With DFT-PBEsol, we obtain for ordered Sn0.5Ge0.5O2 [Pmn21] a lattice parameter a of 3.066 Å, a cell length b of 9.232 Å, a c-axis lattice parameter of 4.575 Å, a density ρ of 6.548 g cm⁻³ and a mean NN distance of 1.941 Å.

Calculations on MoWP2I2 [P-6m2] with DFT (LDA) yield a ΔE_f of -0.1 eV per atom.